Calculated properties

- tetragonal ZrIr$_{2}$Pt (P4/mmm): vdW-DF-cx V/N 15.5 Å³ per atom